Calculated properties

RhCo4 (P-6m2) was studied in PBEsol, where its bulk modulus equals 244 GPa.
The neutral In_i defect in InAl5As5Sb (Cm) (36-atom cell) was studied in WC, where its calculated widest gap near the Fermi level equals 0.757 eV and its calculated gap between filled and empty levels equals 0.000 eV.
CrPS3Te (C2/m) was studied in r2SCAN+rVV10, where its formation energy equals -0.5 eV/atom.
Within PET-OMat-S (machine-learned potential), the neutral v_Cs defect (site 1 of 2) in Cs2SeS2 (Cmc2_1) (40-atom cell, from the pure elements) is found to have a formation energy of 2.0 eV.
MgCd2SSe2 (Imm2) was studied in PET-MAD-S 1.6 (machine-learned potential), where its bulk modulus equals 52 GPa.
A (100)-oriented surface of CaHOF (Pmn2_1) (10.6 Å film) was studied in LDA, where its electron affinity equals 1.9 eV.
BeAg2SiSe4 (I-4) was studied in r2SCAN, where its formation energy equals -0.5 eV/atom.
BaMgLa2O5 (Immm) was studied in PBEsol, where its volume equals 15 Å³/atom.
The neutral v_Sr defect in Sr2Pt3Sn (R-3m) (24-atom cell) was studied in LDA, where its density of states within about 0.4 eV of the Fermi level equals 0.447 states/eV per atom.
Within vdW-DF3-opt1, a (010)-oriented surface of Sc2CuGe2 (C2/m) (4.0 Å film) is found to have a density of states within about 0.2 eV of the Fermi level of 0.654 states/eV per atom.
Within r2SCAN, Ti2ZrCo3 (P4/mmm) is found to have a density of states within about 0.4 eV of the Fermi level of 0.859 states/eV per atom.
The (100) surface of WRuNi2 (I-4m2) (5.5 Å film) was studied in GAM, where its work function equals 4.4 eV.